Simulation summary

Compound & Symmetry & Functional & Result \\
\hline
triclinic C14H18N2OS & P-1, no. 2 & r2SCAN+rVV10 shifted to the HSE06 gap & refractive index at 589 nm (at 20° from b) 1.67; refractive index at 589 nm (at 46° from c) 1.72; refractive index at 589 nm (at 25° from a) 1.91 \\
Rb2Ag2SiS4 & C2/c & r2SCAN+rVV10 shifted to the HSE06 gap & refractive index at 589 nm (perpendicular to the bc plane) 2.13; refractive index at 589 nm (along b) 2.19; refractive index at 589 nm (along c) 2.26 \\